magnesium beryllium zinc telluride (MgBe2Zn2Te5) (space group R3m); PET-OMAD-S (machine-learned potential); elastic stiffness constant C44 18.31 GPa; VRH Poisson's ratio 0.294; vL (polycrystal) 3.951 km s⁻¹; shear sound speed (polycrystalline) 2.134 km s⁻¹; elastic Debye temperature θD 237.6 K